Formula, Space group, System, Functional, Remark, E_surf [J/m2]
Cd3Se2Te(010) slab, "Imm2, #44", 6.6 Å slab, r2SCAN+SOC, doubtful: it includes the strain energy of another functional's geometry, 0.38
Hg2CdS3(100) slab, "Imm2, #44", 6.2 Å slab, DFT-r2SCAN, -, 0.35